Crystal & System & Theory & Remark & Result \\
\hline
a free-standing (101) film of 8 cation layers cut from polar orthorhombic (Pca21) HfO2 & polar axis c, at +3% biaxial strain, with 1 × (OH⁻ added on the positive face and H⁺ added on the negative face) per 39 Å² cell & r2SCAN+rVV10 & not checked against measurements & bulk in-plane stress parallel to the 5.17 Å cell axis at the film's strain (negative if compressive) 12.45 GPa; in-plane normal stress of the equally strained bulk transverse to the 5.17 Å lattice vector (positive in tension) 8.34 GPa; magnitude of the in-plane shearing stress parallel to the cell's 5.17 Å side in a bulk crystal under identical strain 0.04 GPa; surface stress σ$_s$ parallel to the 5.17 Å side of the cell (+ tensile, − compressive) -2.51 N/m; surface stress σ$_s$ perpendicular to the 5.17 Å cell vector (negative if compressive) 2.44 N/m; magnitude of the surface stress f$_{xy}$ (x along the 5.17 Å cell edge) 0.59 N/m \\
the reaction BH2N(C(CH3)(NCH(CH3)2))(CH(CH3)2)* → BHN(C(CH3)(NCH(CH3)2))(CH(CH3)2)* + H* on Co(0001) & - & RPBE//rev-vdW-DF2 & not checked against measurements & reaction energy at infinite separation of the adsorbed species -0.28 eV \\
Al(C$_2$H$_5$)$_3$ on C$_2$H$_5$-covered, Al-terminated θ-CuAl$_2$(001) (C$_2$H$_5$ coverage 6.2 nm⁻²) & surface cell area 1.46 nm² & optB88-vdW//rev-vdW-DF2 & the same calculation in rev-vdW-DF2 missed its lab check on clean surfaces; the surface itself rearranges; it binds differently on the clean surface & adsorption energy penalty vs. the clean surface (positive = weaker binding) 0.46 eV \\
single N-for-O substitution in an amorphous oxide with cation composition In:Ga:Zn = 3:2:1 & O site, defect-free cell: d(O–Ga) = 1.89 Å, d(O–Zn) = 1.94 Å, d(O–In) = 2.18, 2.49 Å & r2SCAN meta-GGA & a learned potential made the glass; not checked against measurements, and a related check on crystals missed; a single hole may be bound too weakly; one site in one model & (0/+) thermodynamic transition level below the conduction band edge 0.85 eV; (-/0) thermodynamic transition level below the conduction band edge 0.68 eV; (0/+) thermodynamic transition level above the valence band edge 0.60 eV; (-/0) thermodynamic transition level above the valence band edge 0.77 eV \\